Calculated properties

rev-vdW-DF2 run on bare Ti(0001) substrate, ordered monolayer of the thiol C6H6S (R-SH → RS* + ½ H2, R = phenyl), 4.49 molecules per nm², 2 per cell (remark: this kind of calculation missed its lab check; r2SCAN+rVV10's magnetism here may be an artefact; a ring has leant over, and binds through its carbons; without spin, though the layer may be magnetic) finished: SAM thickness (uncoated surface's top atom to molecules' top atom, H atoms excluded) = 4.1 Å
PBEsol on HSE06 geometries run on o-HfO2 [Pca21], Si atom occupying a Hf lattice site neighboring an O self-interstitial, charge -1, spin 1/2, about C1 symmetry, nucleus: Hf with 8 O at 2.12 to 2.44 Å, 2.26 Å from the atom with the most spin (remark: this charge is never the stable one; the electron may be partly the host's own; the isotropic part lacks core polarization) finished: A_iso(¹⁷⁷Hf) = -13.4 MHz, axial part (A∥ − A_iso)/2 of the ¹⁷⁷Hf hyperfine tensor = -0.64 MHz
ωB97M-V//r2SCAN+rVV10 run on surface-fluorinated α-Al2O3(0001), 10.2 F nm⁻², ligand transfer F* + SiCl4 → Cl* + SiFCl3, which hands Cl to a top Al atom (originally bonded to 2 O and 2 F; already with 1 Cl in place of as many F), 1.37 nm² cell (remark: r2SCAN+rVV10 missed its lab check on barriers; a lower path may exist; the starting surface has a lower form) finished: activation energy E_a, referenced to the adsorbed state = 1.70 eV, saddle-point energy relative to the separated reactants = 1.30 eV, reverse activation energy from the adsorbed products = 0.99 eV
LAK ΔSCF on r2SCAN geometries run on amorphous InZnO_x (In/Zn = 1/2), Zn atom (with a share of the trapped electrons; neighbours O at 1.91 and 1.98 Å; nearest metal Zn at 2.46 Å; 1.92 Å from the defect) at an O vacancy holding one H (charge -1; as H on metal; the missing O was bonded to 5 Zn; nearest metals Zn at 1.8 Å, Zn at 1.9 Å, Zn at 2.1 Å, Zn at 2.2 Å and Zn at 2.3 Å) (remark: not checked against measurements; a learned potential made the glass; it may ionize in a larger cell; metals trap two of the electrons, and in HSE06 such forms are almost never as stable as charge +1; without the cell's charged background, about 0.2 eV higher per unit of positive charge) finished: Zn 2p XPS binding energy shift vs. the mean over Zn atoms in the defect-free film = -0.31 eV
HSE06-D3(BJ)//r2SCAN+rVV10 run on amorphous Si3N4 terminated with 4.3 F atoms and 4.3 NH groups per nm², etch step H(g) → H (on the site's neighbour N), with none of the surface's bonds parted (the first reaction of H• near the Si-N back bond (to *NH) of (*N)2(*NH)SiF), near the site: one N that starts bonded to H at 1.01, Si at 1.69 and Si at 1.71 Å, 1.16 nm² cell (remark: its edge-sharing tetrahedra may be unusually reactive; one patch of a glass that a learned potential made; one site of one small amorphous model; the surface is metastable, as it has a lower form) finished: calculated bandgap of the thin slab with surface states in the adsorbed-product configuration = 2.34 eV
rev-vdW-DF2 run on (101) surface of α-cristobalite SiO2 with 4.9 Q³ silanols/nm², band of the C-H stretch of CH3 bonded to Mo (one mode per cell) at the reacting site after the step O-MoCl4* + AlMe3 → O-MoMeCl3* + AlMe2Cl (earlier: MoCl5 binds at O-H and loses Cl as HCl), 1.6 nm² cell (remark: not checked against measurements; the product may have lower forms) finished: IR intensity per cell with the field normal to the surface = 0.2 km/mol
HSE06-D3//r2SCAN+rVV10 run on acetone adsorbed on bare monoclinic ZrO2(-111), coverage 0.75 per nm², intact (remark: a bond of the surface opens) finished: adsorption energy (negative if bound) = -1.79 eV
rev-vdW-DF2 run on bare tetragonal SrTiO3(001), SrO-ended, ordered monolayer of the carboxylic acid C11H5F17O2 (R-COOH → RCOO* + H*, R = 1H,1H,2H,2H-perfluorodecyl, H* on a surface anion), 2.2 molecules per nm², 2 per cell (remark: not checked against measurements) finished: per-molecule reaction energy ΔE_r (from the uncoated surface and gaseous reactant, ΔE_r < 0 favorable) = -2.95 eV, area-normalised energy of reaction between the uncoated substrate and the vapour (negative when exothermic) = -6.5 eV/nm²
DFT-HSE06 run on Nb on W's site beside C on Se's site in free-standing monolayer 2H-WSe2 (remark: such sites, shapes and spins missed their lab check) finished: shortest Nb–C interatomic distance at charge 0 = 2.15 Å, net Bader charge of Nb in the 0 charge state = 1.58 e, shortest C–W interatomic distance at charge 0 = 1.98 Å, net Bader charge of C in the 0 charge state = -1.09 e, net spin polarization N_↑ − N_↓ in the -1 charge state = 0.0 Bohr magnetons, shortest Nb–C interatomic distance at charge -1 = 2.07 Å
DFT-r2SCAN run on GaN, Cd atom occupying a Ga lattice site neighboring Li in an interstitial position, charge 0 (remark: such values missed their lab check, which had only other elements) finished: initial-state contribution to the Ga 2p XPS binding-energy shift from the pristine crystal, averaged over 4 atoms 2.7 Å from the defect centre = 0.15 eV, initial-state Ga 2p BE shift vs. pristine bulk (one atom, 3.6 Å from defect center) = 0.33 eV, initial-state Ga 2p BE shift vs. pristine bulk (one atom, 4.0 Å from defect center) = -0.20 eV, initial-state Ga 2p BE shift vs. pristine bulk (one atom, 4.2 Å from defect center) = -0.15 eV
G0W0 from r2SCAN + r2SCAN relaxation energies run on ordered In0.5Al0.5P [P-4m2], Ta in an interstitial position (remark: a lower state may be missing; spin-orbit coupling matters here, and is left out; less sure for a partly filled d or f shell; a charge may not be stable; not converged with the cell's size; not checked against measurements) finished: ε(0/−) − E_v = 2.32 eV
DD-PBE0 on HSE06 geometries run on Si, substitutional In dopant neighboring a substitutional S dopant, charge 0, spin 1/2, about C3v symmetry, nucleus: S with 3 Si at 2.38 to 2.39 Å and 1 In at 2.69 Å, part of the defect, 2.38 Å from the atom with the most spin (remark: probably depends on the cell's size) finished: ³³S NQCC = 15.6 MHz, spin density integrated over the atom's Voronoi cell = 0.045 electrons